Computed values

[PBEsol] Ba3ZnSe4 [R-3c], +1.6% uniaxial strain along [0001], other dimensions held: E_onset (α = 10 μm⁻¹) = 2.851 eV, reflectance at 589 nm = 23.85 %, refractive index at 589 nm = 2.908, extinction coefficient k at 589 nm = 0.062, refractive index at 193 nm = 1.515, extinction coefficient k at 193 nm = 2.108